DFT results

Q: What does r²SCAN+rVV10 give for an inhibitor layer of CF3C2H4SH (bound by CF3C2H4SH → C3H4SF3* + ½ H2) on pristine TiN(100) (A = 1.78 nm², θ = 0.6 molecules nm⁻²)?
A: The ⟨d(F–Ti)⟩ for bonds to the surface is 2.46 angstrom, the ⟨d(S–Ti)⟩ for bonds to the surface is 2.46 angstrom, the mean fragment charge (Bader) for the largest adsorbed piece of a molecule is -0.70 e and the difference in cell dipole moment, inhibited minus uninhibited surface (positive if its positive end points outward) is -0.14 e Å.